[r²SCAN+rVV10] Ba2IrN [No. 123]: interband ε2 averaged over 800–2500 nm = 11
[DFT (r2SCAN)] HfZrZn2Ga2 [P-3m1]: interband ε2 averaged over 800–2500 nm = 21
[DFT (r2SCAN)] MgTa5C6 [C2/m]: interband ε2 averaged over 800–2500 nm = 24
[r²SCAN+rVV10] SbAs2 [No. 12]: interband ε2 averaged over 800–2500 nm = 38
[DFT (r2SCAN)] Sc2TiGaN [No. 123]: interband ε2 averaged over 800–2500 nm = 16
[DFT (r2SCAN)] Zr2MoPt [P4/mmm]: interband ε2 averaged over 800–2500 nm = 45
[r²SCAN+rVV10] La8Bi4AsTe3 [No. 166]: interband ε2 averaged over 800–2500 nm = 1.8
[DFT (r2SCAN)] Sr2ZrPd3Sb4 [No. 115]: interband ε2 averaged over 800–2500 nm = 13
[DFT (r2SCAN)] NaTl-type LiCd: interband ε2 averaged over 800–2500 nm = 19
[DFT (r2SCAN)] Pt2Cu2P [Ccc2]: interband ε2 averaged over 800–2500 nm = 28
[DFT (r2SCAN)] NbNi4 [Imma]: interband ε2 averaged over 800–2500 nm = 53
[DFT (r2SCAN)] Zr3PbO [Cmcm]: interband ε2 averaged over 800–2500 nm = 34
[DFT (r2SCAN)] Mn2Pt5Cu [No. 139]: interband ε2 averaged over 800–2500 nm = 36
[DFT (r2SCAN)] HfRhPdCu [Pmmm]: interband ε2 averaged over 800–2500 nm = 12
[DFT (r2SCAN)] La3Sn4Bi [I4/mcm]: interband ε2 averaged over 800–2500 nm = 31
[DFT (r2SCAN)] Ta4NiP [No. 97]: interband ε2 averaged over 800–2500 nm = 40
[r²SCAN+rVV10] CaLa2As3 [No. 164]: interband ε2 averaged over 800–2500 nm = 12
[DFT (r2SCAN)] Ta2FeB2 [No. 71]: interband ε2 averaged over 800–2500 nm = 35
[DFT (r2SCAN)] PdPtGa2 [P21]: interband ε2 averaged over 800–2500 nm = 29
[DFT (r2SCAN)] Y2MgSn [No. 123]: interband ε2 averaged over 800–2500 nm = 21
[DFT (r2SCAN)] VFe2Pd [No. 123]: interband ε2 averaged over 800–2500 nm = 30
[DFT (r2SCAN)] W5Mo4Cr [No. 123]: interband ε2 averaged over 800–2500 nm = 53
[DFT (r2SCAN)] ScIrSn2 [No. 63]: interband ε2 averaged over 800–2500 nm = 28
[DFT (r2SCAN)] YNiAl6 [No. 123]: interband ε2 averaged over 800–2500 nm = 36